First-principles data

Crystal & Space group & Method & Average electron effective mass [m0] \\
\hline
Rb2KInF6 (rubidium potassium indium fluoride) & Fm-3m & r2SCAN & 0.56 \\